bixbyite In₂O₃ in Ia-3, cubic, V_O center, charge +1, spin 1/2, about C1 symmetry, nucleus: In with 6 O at 2.17 to 2.28 Å, 3.36 Å from the atom with the most spin
functional: DD-PBE0 on HSE06 geometries
remark: probably depends on the cell's size; the isotropic part lacks core polarization
isotropic hyperfine coupling constant a_iso for ¹¹⁵In: 169 MHz
axial hyperfine parameter b for indium-115 (with A∥ = a + 2b): 0.63 MHz

InGaZnO₄ in P2/m, monoclinic, V_Zn-Sn_Ga, Ga and Zn ordered in rows, charge 0, spin 1/2, about C1 symmetry, nucleus: In with 6 O at 2.13 to 2.22 Å, 2.22 Å from the atom with the most spin, the lower in isotropic coupling's size of 2 such
functional: DD-PBE0 on HSE06 geometries
remark: this charge is never the stable one; the isotropic part lacks core polarization
isotropic hyperfine coupling constant a_iso for ¹¹⁵In: -168 MHz
axial hyperfine parameter b for indium-115 (with A∥ = a + 2b): 1.27 MHz